orthorhombic BaSrCa2Sn2 (Pmn2_1, No. 31) by vdW-DF3-opt1 (remark: doubtful: it includes the strain energy of another functional's geometry) => formation energy referenced to the Pnma phases of BaCaSn and SrCaSn 3.166 meV per atom